Computed values

crystal, symmetry, system, method, result, lab value
GeBiSbTe4, No. 3, "neutral Sb-on-Bi antisite defect (site 1 of 2), 28-atom supercell", r2SCAN meta-GGA, mean outward shift of the defect site's first shell of neighbours -0.045 Å; largest shift of a host atom 0.085 Å, -
AlCr2ScO6, No. 146, "neutral vacancy on the Sc sublattice, 40-atom supercell", rev-vdW-DF2+U, net spin moment of the cell 21 μB; largest spin moment on one atom 2.979 μB, -
RbSb, No. 19, -, GW (G₀W₀@r2SCAN), theoretical widest gap near the Fermi level 1.399 eV; theoretical gap between filled and empty levels 1.399 eV, band gap 0.88 eV
sillimanite (Al2SiO5), -, "Cu substituting for Al (6-fold site), 1 out of 8", MGGAC, net spin moment of the cell 2.004 μB; largest spin moment on one atom 1.124 μB, -